Simulation summary

With AM05, we obtain for P substituting for S in LiScS2 (space group R-3m) (1 in 26) (remark: doubtful: the moment doesn't fit the electron count, so bands are partly filled on this k-mesh) a net spin moment of the cell of 0.791 μB and a largest spin moment on one atom of 0.244 μB.
Calculations on a N dopant on an O site in NaTlO$_2$ (space group No. 166) (1 of 14 replaced) with WC yield a net spin moment of the cell of 1 μB and a largest spin moment on one atom of 0.625 μB.
Calculations on an Al dopant on a Hg site in Cs$_2$HgS$_2$ (space group No. 14) (1 of 6 replaced) with DFT-LDA (remark: doubtful) yield a net spin moment of the cell of 0.000 μB and a largest spin moment on one atom of 0.000 μB.
Calculations on a neutral Fe vacancy in B2 CoFe (space group Pm-3m) (32-atom cell) with PW91 yield a net spin moment of the cell of 68.09 μB and a largest spin moment on one atom of 2.714 μB.
Calculations on C substituting for N (next to 3 Si) in Hf3Si3N8 (space group R3) (1 in 16) with DFT (PBEsol) yield a net spin moment of the cell of 0.999 μB and a largest spin moment on one atom of 0.341 μB.
Calculations on Pb substituting for In (site 2 of 2) in In2GaAl2P5 (space group Cm) (1 in 6) with DFT (PBE) (remark: doubtful: the moment doesn't fit the electron count, so bands are partly filled on this k-mesh) yield a net spin moment of the cell of 0.775 μB and a largest spin moment on one atom of 0.084 μB.
Calculations on a Pb dopant on an As site in ordered NaMnAs$_{0.5}$Sb$_{0.5}$ (space group No. 99) (1 of 4 replaced) with DFT-LDA (remark: doubtful) yield a net spin moment of the cell of 0.187 μB and a largest spin moment on one atom of 3.339 μB.
With DFT-LDA, we obtain for Fe substituting for Mo (next to 6 S) in Mo2S3Se (space group R3m) (1 in 8) a net spin moment of the cell of 2.053 μB and a largest spin moment on one atom of 1.950 μB.